DFT results

Task: estimate the PBEsol result for Zr substituting for Ta (8-fold site) in Ta2NbW4 (space group Cm) (1 in 8).
Answer: substitutional energy 0.74 eV

Q: What does r2SCAN give for In substituting for Si in Mg2SiO4 (space group P-3m1) (1 in 6)?
A: The substitutional energy is 7.74 eV.

Q: What does AM05 give for the point defect Pb<sub>Al</sub> (site 3 of 3) in Al3 Ga1 N6 Sc2 (space group P4mm) (1 in 12) (remark: doubtful: it includes the strain energy of another functional's geometry)?
A: The substitutional energy is 6.46 eV.

Task: estimate the rVV10 result for the point defect Mn<sub>Au</sub> (site 2 of 2) in Au3 O6 Tl1 (space group C2/m) (1 in 9).
Answer: substitutional energy -3.52 eV